DFT results

| Formula | Symmetry | Theory | Fraction of the phonon thermal conductivity carried by interband tunneling at 300 K (r2SCAN BTE) [%] | r2SCAN Boltzmann-transport lattice thermal conductivity anisotropy (highest/lowest direction) at 300 K | 300 K lattice thermal conductivity (LTC) in the lowest-κ direction from r2SCAN Boltzmann transport calculations [W/(m·K)] | Mean relative phonon linewidth at 300 K (BTE, r2SCAN) [%] | Tr(κ$_{L}$)/3 at 300 K from DFT (r2SCAN) and the Boltzmann transport equation [W/(m·K)] |
|---|---|---|---|---|---|---|---|
| magnesium carbodiimide (MgCN$_{2}$) | R$\bar{3}$m | Boltzmann equation in r2SCAN | 1.05 | 1.17 | 22.89 | 1.11 | 24.19 |